{"formula": "tetragonal Pd6ZnSi(100)", "sg": "I4/mmm", "case": "film thickness 10.1 Å", "xc": "HSE03", "remark": "doubtful", "density of states within about 0.2 eV of the Fermi level [states/eV per atom]": 0.427}
{"formula": "Ta5Pt", "sg": "C2/m", "case": "(110) surface, 9.5 Å film", "xc": "BEEF-vdW", "density of states within about 0.2 eV of the Fermi level [states/eV per atom]": 0.807}